Calculated properties

## monoclinic HfO2(-111) hydroxylated to 2.3 bridged and 2.3 terminal OH groups/nm², surface Hf atom (bonded to 6 O, and to C of the adsorbate; 1.6 Å below the adsorbate-free surface's top heavy atom) beside intact adsorbed AlEt3, coverage 0.76 per nm²
HSE06 ΔSCF on r²SCAN+rVV10 geometries results
remark: its lab check passed, but had no case like this; its calibration, in a metal, may not carry over; a bond of the surface opens; less sure for a transition metal in a compound
Hf 4f7/2 XPS peak position on a binding-energy scale zeroed at the adsorbate-free surface's vacuum level and calibrated with one measured line: 21.36 eV